Within r2SCAN meta-GGA, the (0 1 0) face of scandium manganese gallium carbide (Sc$_2$Mn$_2$Ga$_2$C) (#12) (4.9 Å film) is found to have a mean nearest-neighbour (NN) spacing of 2.169 Å, a film thickness (nucleus to nucleus) of 3.974 Å and a minimum atomic pair distance r$_{min}$ of 1.853 Å.

Within r2SCAN meta-GGA, the (0 1 0) face of scandium aluminum nitride (Sc$_5$AlN$_6$) (#65) (13.2 Å film) is found to have a mean nearest-neighbour (NN) spacing of 2.135 Å, a film thickness (nucleus to nucleus) of 11.03 Å and a minimum atomic pair distance r$_{min}$ of 2.014 Å.

Within r2SCAN meta-GGA, the (10$\bar{1}$1) face of Pt-Ag compound Pt$_4$Ag (#166) (4.8 Å film) is found to have a mean nearest-neighbour (NN) spacing of 2.586 Å, a film thickness (nucleus to nucleus) of 3.497 Å and a minimum atomic pair distance r$_{min}$ of 2.531 Å.

The (1 0 0) face of zirconium molybdenum nitride (Zr$_2$MoN$_3$) (#12) (11.4 Å film) was studied in r2SCAN meta-GGA, where its mean nearest-neighbour (NN) spacing equals 2.156 Å, its film thickness (nucleus to nucleus) equals 9.879 Å and its minimum atomic pair distance r$_{min}$ equals 2.041 Å.

The (1 1 0) face of Hf-Ru-Sn compound Hf$_4$Ru$_5$Sn (#123) (9.1 Å film) was studied in r2SCAN meta-GGA, where its mean nearest-neighbour (NN) spacing equals 2.696 Å, its film thickness (nucleus to nucleus) equals 7.539 Å and its minimum atomic pair distance r$_{min}$ equals 2.624 Å.

The (0 1 0) face of Ba-Ca-Au compound BaCa$_2$Au$_2$ (#36) (14.6 Å film) was studied in r2SCAN meta-GGA, where its mean nearest-neighbour (NN) spacing equals 3.030 Å, its film thickness (nucleus to nucleus) equals 13.52 Å and its minimum atomic pair distance r$_{min}$ equals 2.839 Å.

Within DFT (PBEsol), a (0 0 1)-oriented alpha-Gd$_2$S$_3$ surface (7.5 Å film) is found to have a mean nearest-neighbour (NN) spacing of 2.647 Å, a film thickness (nucleus to nucleus) of 6.437 Å and a minimum atomic pair distance r$_{min}$ of 2.591 Å.

Within r2SCAN meta-GGA, the (1 0 0) face of Sc-Zr-In compound ScZr$_2$In$_3$ (#65) (4.4 Å film) is found to have a mean nearest-neighbour (NN) spacing of 3.064 Å, a film thickness (nucleus to nucleus) of 2.461 Å and a minimum atomic pair distance r$_{min}$ of 2.986 Å.

Within r2SCAN meta-GGA, the (111) surface of Sc6Sn2O (Fm-3m) (10.2 Å film) is found to have a mean nearest-neighbour (NN) spacing of 2.427 Å, a film thickness (nucleus to nucleus) of 7.800 Å and a minimum atomic pair distance r$_{min}$ of 2.213 Å.

Within r2SCAN meta-GGA, the (001) surface of HfCo4Ge6 (I-42m) (4.3 Å film) is found to have a mean nearest-neighbour (NN) spacing of 2.385 Å, a film thickness (nucleus to nucleus) of 3.651 Å and a minimum atomic pair distance r$_{min}$ of 2.315 Å.

Within HSE06 hybrid DFT, the (0 1 0) face of scandium telluride (Sc$_2$Te$_3$) (#71) (11.5 Å film) is found to have a mean nearest-neighbour (NN) spacing of 2.844 Å, a film thickness (nucleus to nucleus) of 9.626 Å and a minimum atomic pair distance r$_{min}$ of 2.783 Å.

The (11$\bar{2}$0) face of hafnium titanium vanadium nitride (HfTiV$_2$N$_4$) (#160) (4.5 Å film) was studied in r2SCAN meta-GGA, where its mean nearest-neighbour (NN) spacing equals 1.980 Å, its film thickness (nucleus to nucleus) equals 3.195 Å and its minimum atomic pair distance r$_{min}$ equals 1.871 Å.

Within r2SCAN meta-GGA, the (0 0 1) face of Rh-Zn compound Rh$_2$Zn (#139) (16.4 Å film) is found to have a mean nearest-neighbour (NN) spacing of 2.630 Å, a film thickness (nucleus to nucleus) of 14.49 Å and a minimum atomic pair distance r$_{min}$ of 2.601 Å.

Within r2SCAN meta-GGA, a (11$\bar{2}$0)-oriented corundum-type Ti$_2$O$_3$ surface (7.6 Å film) is found to have a mean nearest-neighbour (NN) spacing of 1.947 Å, a film thickness (nucleus to nucleus) of 6.824 Å and a minimum atomic pair distance r$_{min}$ of 1.848 Å.

The (1 0 1) face of Ta-Nb compound Ta$_5$Nb$_2$ (#139) (9.7 Å film) was studied in r2SCAN meta-GGA, where its mean nearest-neighbour (NN) spacing equals 2.762 Å, its film thickness (nucleus to nucleus) equals 8.889 Å and its minimum atomic pair distance r$_{min}$ equals 2.704 Å.

a (1 0 0)-oriented HfAsP surface (#129) (3.6 Å film) was studied in r2SCAN meta-GGA, where its mean nearest-neighbour (NN) spacing equals 2.490 Å, its film thickness (nucleus to nucleus) equals 3.054 Å and its minimum atomic pair distance r$_{min}$ equals 2.470 Å.

Within r2SCAN meta-GGA, the (1 0 0) face of V-Pd compound VPd$_5$ (#65) (7.7 Å film) is found to have a mean nearest-neighbour (NN) spacing of 2.615 Å, a film thickness (nucleus to nucleus) of 5.838 Å and a minimum atomic pair distance r$_{min}$ of 2.560 Å.

The (11-20) surface of Cr2NbMoN4 (P3m1) (7.0 Å film) was studied in DFT (PBEsol), where its mean nearest-neighbour (NN) spacing equals 1.974 Å, its film thickness (nucleus to nucleus) equals 5.579 Å and its minimum atomic pair distance r$_{min}$ equals 1.849 Å.

Within HSE06 hybrid DFT, the (11$\bar{2}$0) face of magnesium mercury zinc sulfide (MgHg$_2$ZnS$_4$) (#160) (4.0 Å film) is found to have a mean nearest-neighbour (NN) spacing of 2.313 Å, a film thickness (nucleus to nucleus) of 2.557 Å and a minimum atomic pair distance r$_{min}$ of 2.202 Å.

Within DFT (PBEsol), the (10$\bar{1}$0) face of magnesium lanthanum iridium germanide (MgLaIr$_2$Ge$_2$) (#164) (15.0 Å film) is found to have a mean nearest-neighbour (NN) spacing of 2.594 Å, a film thickness (nucleus to nucleus) of 13.77 Å and a minimum atomic pair distance r$_{min}$ of 2.327 Å.

The (010) surface of Cu2HgGeSTe3 (Cm) (12.7 Å film) was studied in r2SCAN meta-GGA, where its mean nearest-neighbour (NN) spacing equals 2.417 Å, its film thickness (nucleus to nucleus) equals 13.00 Å and its minimum atomic pair distance r$_{min}$ equals 2.135 Å.

Within DFT (PBEsol), the (1 0 0) face of praseodymium titanium germanide (PrTiGe) (#129) (8.0 Å film) is found to have a mean nearest-neighbour (NN) spacing of 2.706 Å, a film thickness (nucleus to nucleus) of 6.488 Å and a minimum atomic pair distance r$_{min}$ of 2.577 Å.

Within HSE06 hybrid DFT, a (0 0 1)-oriented LiPoO$_2$Br surface (#11) (14.4 Å film) is found to have a mean nearest-neighbour (NN) spacing of 2.140 Å, a film thickness (nucleus to nucleus) of 13.03 Å and a minimum atomic pair distance r$_{min}$ of 1.888 Å.

A thin (110)-oriented layer of Ta-Nb-Mo compound Ta$_4$Nb$_4$Mo (about 14 Å thick (on the ordered crystal's own axes), with V for the outermost Nb) was studied in DFT (PBEsol), where its mean nearest-neighbour (NN) spacing equals 2.652 Å, its out-of-plane distance between the outermost atoms equals 10.98 Å and its separation between a replacement atom and the closest atom in the rest of the thin film equals 2.601 Å.